Calculated properties

Crystal	Space group	Theory	Result
Rb2K4Zn2O5	C2/m	r2SCAN meta-GGA	CBM effective mass 0.45 m0
VRuPt2	P4/mmm	r2SCAN meta-GGA	L* 85; a* 2; b* (CIELAB color) -3; chroma (C*ab) 3